Simulation summary

| compound | symmetry | system | theory | remark | result |
|---|---|---|---|---|---|
| aluminum nitride | - | Mn_Al, orientation-averaged, defect charge -1, spin moment 5 μB, concentration 1·10²⁰ cm⁻³, neglecting scattering by free electrons and holes | PBEsol (partly with r²SCAN force constants) + T-matrix and Boltzmann transport | the same calculation in r2SCAN missed its lab check on dopants that give free carriers; the defect's scattering is probably a little low; leaves out scattering by the defect's spin or reorientation | κ_lat at 300 K with boundary scattering (L = 20 nm) 28.0 W/mK; κ_lat at 300 K with boundary scattering (L = 100 nm) 57.7 W/mK; κ_lat at 300 K with boundary scattering (L = 1000 nm) 97.4 W/mK |
| β-Si3N4 | P63/m | interstitial O, charge -2, no free-carrier scattering, 1e20 defects/cm³, averaged over directions | PBEsol (partly with r²SCAN force constants) + T-matrix and Boltzmann transport | the same calculation in r2SCAN missed its lab check on dopants that give free carriers; the defect's scattering is probably a little low; this method makes the pure crystal's conductivity far too high | lattice thermal conductivity at 300 K with defect scattering from force-constant changes only (defect mass neglected) 103 W/mK |